Computed values

crystal & symmetry & theory & remark & mean electron effective mass [electron masses] \\
\hline
tetragonal Ba₄BiTe₂Br & I4/mmm, no. 139 & DFT-r2SCAN & doubtful & 0.38 \\
tetragonal Al₄As₂PSb & I4̄, no. 82 & DFT-PBEsol & doubtful & 0.28 \\
tetragonal Li₂N₃Br & P4/mbm, no. 127 & revTPSS & - & 0.60 \\
orthorhombic LaAlTa₂O₈ & Imm2, no. 44 & DFT-HSE06 & - & 1.21 \\
tetragonal BeAgVO₄ & I4̄, no. 82 & LDA+U & doubtful & 2.12 \\
Zn2PbGeP4 & I-4 & AK13 & - & 0.26 \\
triclinic Pb₂HfZrO₆ & P1, no. 1 & DFT-PBEsol & - & 0.33 \\
trigonal HfSnPtS₆ & P3m1, no. 156 & r²SCAN+D3(BJ) & - & 0.53 \\